First-principles data

With r²SCAN+rVV10, we obtain for a surface Si atom (bonded to 3 Si, and to C of the adsorbate; 1.9 Å below the adsorbate-free surface's top heavy atom) beside reacted C2H4 (turned into C3H7 (with CH3 from the slab, on Si)) on Si(111) with CH3 chemisorbed on all top-layer Si atoms, one per atom (0.87 nm⁻² coverage) (remark: other products may be lower) a bond length Si-Si of 2.36 Å and a bond length Si-C (to the adsorbate) of 1.92 Å.